Simulation summary

crystal	symmetry	case	method	result	measured
Sr6BiAlB6O18	R-3	hole transport	r2SCAN with spin–orbit coupling	S at carrier concentration 1e+18 cm⁻³ and T = 900 K 739 uV/K; S at carrier concentration 1e+19 cm⁻³ and T = 900 K 541 uV/K; S at carrier concentration 1e+20 cm⁻³ and T = 900 K 341 uV/K; S at carrier concentration 1e+21 cm⁻³ and T = 900 K 129 uV/K	-
ZrCrAgS4	Imma	-	r2SCAN and PBEsol+U	highest polar LO phonon frequency 369 cm⁻¹	-
NbFeNi2O6	R3	at T = 600 K	r2SCAN+U	lattice thermal conductivity (kL) 4.2 W/m·K; kL (no isotope scattering) 4.2 W/m·K; κL at 100 nm grain size 3.3 W/m·K; phonon thermal diffusivity Dph 1.1 mm²/s; constant-volume heat capacity 3.68 MJ/(m³ K); heat-capacity-weighted mean anharmonic linewidth relative to frequency (%) 4.7	-
AgGaTeSe	Cc	-	r2SCAN and r2SCAN+rVV10	static relative permittivity 11.4	-
MgKBO3	P2_13	-	r2SCAN	frequency of the strongest Raman-active phonon 929 cm⁻¹; percentage of the total Raman spectral area in the strongest line 46; Raman efficiency dS/dΩ of the most intense line 22 ×10⁻⁹ per cm per sr; total Raman efficiency S_tot 49 ×10⁻⁹ per cm per sr; ⟨ε∞⟩ 2.37	-
Mn2Te3O8	C2/c	at T = 300 K	r2SCAN+U	frequency below which phonons contribute 50% of κL in 100 nm grains 44 cm⁻¹; frequency below which phonons contribute 90% of κL in 100 nm grains 253 cm⁻¹	-
K2Zn2Be2Si3O11	Imma	at 600 K	r2SCAN	phonon thermal conductivity in the a direction inside one 100 nm grain 1.9 W/m·K; lattice thermal conductivity along the b axis within a single 100 nm grain 1.7 W/m·K; lattice contribution to the thermal conductivity along c within one grain of size 100 nm 1.2 W/m·K	-
LaOBr (lanthanum oxybromide)	P4/nmm	-	HSE06	high-frequency dielectric constant 4.14; index of refraction (n) 2.03; birefringence 0.067; below-gap reflectance 0.116; electronic polarizability 8.01 Å³ per formula unit	LaOBr (tetragonal, P4/nmm): refractive index = 2 (Tb- or Tm-doped phosphor)